According to PBEsol, the (11-20) surface of CuIrS2 (R-3m) (10.7 Å film) has an EA of 4.98 eV. According to PBEsol, a neutral V_Y center in trigonal YAuIn (P31m) (27-atom cell, from the pure elements) has an E_f of 3.16 eV. At the r2SCAN+SOC level, AlSnS2 (I4/mcm) shows a N(E) within ~0.2 eV of EF of 0.329 states/eV per atom. At the r2SCAN level, rhombohedral BaPdGe2(11-20) surface (R-3m) (12.8 Å film) shows a mean nearest-neighbour distance of 2.754 Å, a geometric slab thickness excluding atomic radii of 11.30 Å and a minimum atomic pair distance r_min of 2.505 Å.